PBEsol ΔSCF on r2SCAN+rVV10 geometries run on silanol-terminated SiO2 (α-cristobalite, (101) face) with 4.9 single ≡Si–OH sites per nm², surface O atom (bonded to Si, and to Al of the adsorbate; 0.3 Å below the adsorbate-free surface's top heavy atom) beside the adsorbed product of the step O-AlMe2* + H2O → O-AlMe(OH)* + CH4 (earlier: AlMe3 monomer binds at O-H and loses Me as CH4), adsorbed at a surface density of 0.61 × 10¹⁴ per cm² (remark: its lab check passed, but had no case like this; the product may have lower forms) finished: O 1s XPS peak position on a binding-energy scale zeroed at the adsorbate-free surface's vacuum level and calibrated with one measured line = 536.81 eV, O 1s relative binding energy (substrate line set to zero) = -1.13 eV
PBEsol on r2SCAN+rVV10 geometries run on short-circuited Mo(110)/wurtzite Al0.67Sc0.33N(0001)/Mo(110) capacitor, 8 cation planes thick, ordered alloy with zigzag chains of the rarer cation, bcc Mo strained to fit the film, abrupt single-domain model, with 2/3 N added for each outermost cation at its top interface (remark: not checked against measurements; an electrode reconstructed; such voltages were far off in lab checks, mostly with the wrong sign) finished: (φn^top − φn^bottom)/e at zero displacement field = 0.45 V
ωB97M-V//ωB97X-D3(BJ) run on gaseous VH4⁻, anion of: vanadium tetrahydride finished: multiplicity of the electronic ground state = 3
transition-state theory on ωB97M-V//r2SCAN+rVV10 run on AlN(0001) surface terminated by NH2 on three quarters of the top Al and by NH3 on the remaining quarter, tricarbonyl(trimethylenemethane)ruthenium adsorbed, 1.00 nm² of surface per supercell (remark: not checked against measurements; the polar slab has an unscreened field) finished: activation energy of non-dissociative desorption at 250 °C (Arrhenius) = 0.44 eV, log10(k_des/s⁻¹) for molecular desorption at 150 °C = 11.6, log10(k_des/s⁻¹) for molecular desorption at 250 °C = 12.7